We ran r2SCAN on tetragonal MgPd$_{2}$Zn$_{2}$ [#127] and found that its 4d-projected electron count per Pd site in the occupied bands is 9.6, its band center ε_4d − E$_{F}$ of occupied Pd states is -3.32 eV, its 3d-projected electron count per Zn site in the occupied bands is 10 and its band center ε_3d − E$_{F}$ of occupied Zn states is -7.47 eV. When V10Ga6C [P-31m] is calculated with r2SCAN, the calculated band gap E$_{g}$ is 0.00 eV.